[transition-state theory on r2SCAN+rVV10] bare Mo(110), reaction Mo(NtBu)2(NMe2)2 → Mo(NtBu)2(NMe2)* + NMe2* (Mo(NtBu)2(NMe2)2 = bis(tert-butylimido)bis(dimethylamido)molybdenum) at a full inhibitor layer of ethanol (bound by EtOH → C2H5O* + ½ H2; 5.9 per nm²), 1.54 nm² cell, gas at 10 Pa (remark: not checked against measurements; a product has no bond to the surface, and might desorb; an unconfirmed saddle; its electronic state is in doubt; the inhibitors move aside, over an unknown barrier; with estimated vibrations): base-10 logarithm of the per-site net rate in s⁻¹ at 150 °C, assuming no competing reactions = -33.2, base-10 logarithm of the per-site net rate in s⁻¹ at 250 °C, assuming no competing reactions = -28.3, base-10 logarithm of the per-site net rate in s⁻¹ at 350 °C, assuming no competing reactions = -25.1
[transition-state theory on rev-vdW-DF2//r2SCAN+rVV10] Ru(0001) surface covered by disordered RuO₂ with 3.8 OH/nm² (Ru native-oxide model), reaction O-H* + Ru(tmm)(CO)3 → O-Ru(CO)3(tmm·H)* (Ru(tmm)(CO)3 = tricarbonyl(trimethylenemethane)ruthenium) at a full inhibitor layer of (dimethylamino)trimethylsilane (bound by SiMe3(NMe2) + H* → SiC3H9* + C2H7N; 2.5 per nm²), 1.57 nm² periodic slab, gas held at 10 Pa (remark: not checked against measurements; a surface atom is drawn up, over an unknown barrier; from a constrained structure, not a true saddle; its electronic state is in doubt; one patch of a glass that a learned potential made; the product can fall back, so it assumes a further step that takes 1 s; the true top may be higher; with estimated vibrations): base-10 logarithm of the per-site net rate in s⁻¹ at 150 °C, assuming no competing reactions = -26.8, base-10 logarithm of the per-site net rate in s⁻¹ at 250 °C, assuming no competing reactions = -24.4, base-10 logarithm of the per-site net rate in s⁻¹ at 350 °C, assuming no competing reactions = -22.8
[transition-state theory on optB88-vdW//r2SCAN+rVV10] amorphous Si₂N₂O (1.7 NH₂/nm², 3.4 OH/nm², 3.4 NH/nm²), reaction O-[C3H9Si]* + HfCl4 → O-HfCl3* + [C3H9Si]Cl at a full inhibitor layer of (dimethylamino)trimethylsilane (bound by SiMe3(NMe2) + H* → SiC3H9* + C2H7N; 2.5 per nm²), less one molecule per cell,, 1.18 nm² periodic slab, gas held at 10 Pa (remark: not checked against measurements; its edge-sharing tetrahedra may be unusually reactive; one patch of a glass that a learned potential made; the slab has a lower form; with estimated vibrations): base-10 logarithm of the per-site net rate in s⁻¹ at 150 °C, assuming no competing reactions = -8.5, base-10 logarithm of the per-site net rate in s⁻¹ at 250 °C, assuming no competing reactions = -7.2, base-10 logarithm of the per-site net rate in s⁻¹ at 350 °C, assuming no competing reactions = -6.2
[transition-state theory on HSE06-D3(BJ)//r2SCAN+rVV10] amorphous WO₃, OH coverage 4.1 nm⁻² (native WOx model), reaction [C4H9S]* + MoO2Cl2 → Cl* + [C4H9S]MoO2Cl at a full inhibitor layer of butanethiol (bound by BuSH + OH* → C4H9S* + H2O; 4.1 per nm²), less one molecule per cell,, 1.46 nm² periodic slab, gas held at 10 Pa (remark: not checked against measurements; from a constrained structure, not a true saddle; in the adsorbed product the ligand only bridges to the surface; one patch of a glass that a learned potential made; other bonds change too; the separated products may be too high; with estimated vibrations): base-10 logarithm of the per-site net rate in s⁻¹ at 250 °C, assuming no competing reactions = 0.5, base-10 logarithm of the per-site net rate in s⁻¹ at 400 °C, assuming no competing reactions = 0.2, base-10 logarithm of the per-site net rate in s⁻¹ at 550 °C, assuming no competing reactions = 0.0